With r²SCAN, we obtain for a C-for-Ge substitution (site 2 of 3) in monoclinic Ge₃Si₅ (Pm) (1 in 12) a theoretical largest Eg near the Fermi energy of 0.429 eV and a theoretical energy separation between the highest filled and lowest empty states of 0.429 eV.
Calculations on the (11-20) surface of InBSb2 (P3m1) (4.0 Å film) with LDA yield an electron affinity (EA) of 4.30 eV.
With PBEsol, we obtain for a neutral Cs vacancy in CsTlClI (P4mm) (32-atom cell) a mean outward displacement of first-shell atoms from the defect site of 0.120 Å and a max. displacement of host atoms of 0.242 Å.
With PBE, we obtain for orthorhombic V₂HfTa₂C₅ (Imm2) a length of lattice vector a of 3.121 Å, a lattice constant b of 4.405 Å, a c-axis lattice parameter of 15.55 Å, a crystal density of 10.91 g/cc, an average nearest-neighbor distance of 2.177 Å and a closest atom–atom distance of 2.153 Å.
With PET-OMAD-S (machine-learned potential), we obtain for As substituting for Si (site 1 of 2) in PtPdSi2 (P21/m) (under -3% of biaxial strain in the (010) plane (on the ordered crystal's own axes), 1 in 16) a substitution energy of 0.93 eV.
Calculations on a neutral native O interstitial in hexagonal WMoO₄ (P-6m2) (24-atom cell, from the pure elements) with r²SCAN (remark: doubtful: it includes the strain energy of another functional's geometry) yield a formation energy E_f of 3.18 eV.
Calculations on a 2D slab of hexagonal In₂TeSe (P6₃mc) (1 layer) with r2SCAN+D3(BJ) yield an average nearest-neighbor distance of 2.742 Å, a separation of the outermost nuclei along the surface normal of 5.433 Å and a length of lattice vector a of 4.167 Å.
With LDA, we obtain for skutterudite cobalt triphosphide (remark: doubtful) a density of states N(E) averaged over approximately EF ± 0.4 eV of 0.059 states/eV per atom.
Calculations on a sheet of GeSb2Se2Te2 (R3m) (1 layer) with rVV10 yield a cleaving energy of 0.49 J m⁻².
With PBE, we obtain for the (010) surface of monoclinic Sc₂InAlN₄ (C2/m) (7.9 Å film) a surface energy of 2.06 J m⁻².
Calculations on LaAgW2O8 (C2/m) with vdW-DF-cx yield a volume per atom of 13.8 A^3/atom.
Calculations on a (0001) slab of silica (SiO₂) (about 9 Å thick, with Se for the outermost O) with HSE06@PBE yield a theoretical bandgap of 3.56 eV.
Calculations on tetragonal TaWMo (I4mm) with optB88-vdW yield a density of states N(E) averaged over approximately EF ± 0.4 eV of 0.440 states/eV per atom.
With LDA, we obtain for a neutral missing Te atom (site 5 of 5) in monoclinic Mo₄S₂SeTe₅ (Pm) (24-atom cell) a theoretical energy separation between the highest filled and lowest empty states of 0.000 eV.
With optB88-vdW, we obtain for a 2D slab of monoclinic WMoSe₂Te₂ (Pm) (1 layer) (remark: doubtful: it includes the strain energy of another functional's geometry) a formation energy from the elements of -0.27 eV/atom.
Calculations on the (110) surface of cubic Rh₂CdSn (Fm-3m) (9.0 Å film) with PBEsol yield an average nearest-neighbor distance of 2.702 Å, a distance between the top and bottom atomic planes of the slab of 7.304 Å and a closest atom–atom distance of 2.654 Å.
Calculations on cubic SnGe (F-43m) with PBE yield a bulk elastic modulus of 45 GPa.
As measured, Al0.5In0.5N (alloy, wurtzite, P63mc) has an optical gap of 2.56 eV (film, sputtered on sapphire, degenerate n-type 10^20-10^21 cm-3, Burstein-Moss shifted). With PBE, we obtain for InAlN2 (P3m1) a theoretical bandgap of 0.89 eV.
With RPBE+D3(BJ), we obtain for a 2D slab of tetradymite-type Sb₂SeTe₂ (R-3m) (1 layer) (remark: doubtful) a hole effective mass (harmonic mean over directions) of 0.217 m₀.
Calculations on the (010) surface of monoclinic GeSiN₂O (Cc) (5.6 Å film) with LDA yield a theoretical bandgap of 2.06 eV.
Calculations on Hg2SSe (P3m1) with Stillinger-Weber (force field) (remark: without LO-TO splitting) yield a highest Γ-point phonon frequency of 339 1/cm.
With PBE, we obtain for monoclinic HfSnC₂ (Cm) (remark: doubtful) a hole effective mass (harmonic mean over directions) of 2.889 m₀.
Calculations on a neutral B-on-C antisite in CaTiB4C4 (P4/m) (40-atom cell) with PBEsol yield a density of states N(E) averaged over approximately EF ± 0.4 eV of 0.185 states/eV per atom.
Calculations on the (010) surface of orthorhombic WMo₂ (Fmmm) (8.9 Å film) with r²SCAN yield an average nearest-neighbor distance of 2.670 Å, a distance between the top and bottom atomic planes of the slab of 6.566 Å and a closest atom–atom distance of 2.666 Å.
Calculations on PrAlO3 (R-3c) with MACE-MPA-0 (machine-learned potential) yield a formation energy from the elements of -3.40 eV/atom.
Calculations on monoclinic B₃AlP₂As₂ (Cm) with PBEsol yield a length of lattice vector a of 11.42 Å, a lattice constant b of 3.401 Å, a c-axis lattice parameter of 6.087 Å, a crystal density of 3.863 g/cc, an average nearest-neighbor distance of 2.054 Å and an average distance between Al and its 4 nearest neighbours of 2.324 Å.
With r²SCAN, we obtain for the (100) surface of tetragonal IrCoNiSi₆ (I4mm) (7.7 Å film) (remark: doubtful: it includes the strain energy of another functional's geometry) a surface energy of 1.53 J m⁻².
With PBE, we obtain for monoclinic Sc₃InN₄ (C2/m) a volume per atom of 11.9 A^3/atom.
Calculations on Al substituting for Cd in Cd2Sn2AsP3 (C2) (1 in 8) with r²SCAN (remark: doubtful) yield a substitution energy of -0.02 eV.
Calculations on the (110) surface of tetragonal Hf₃TiC₂N₂ (P4mm) (6.8 Å film) with PBE yield a surface energy of 1.46 J m⁻².
With LDA, we obtain for the (100) surface of rutile VO2 (P42/mnm) (4.5 Å film) a distance between the top and bottom atomic planes of the slab of 4.161 Å.
Calculations on the (11-20) surface of rhombohedral In₂Ga₂PAs₃ (R3m) (10.2 Å film) with PBE yield a theoretical lowest direct bandgap of 1.020 eV.